Calculated properties

Task: estimate the r2SCAN+rVV10 result for F$_{8}$SeTi (P2$_{1}$/c, #14).
Answer: ρ$_{calc}$ 3.20 g/cm³, formation energy ΔE$_{cp}$ relative to the most competing phases 4 meV per atom and cohesive energy per atom 4.21 eV atom⁻¹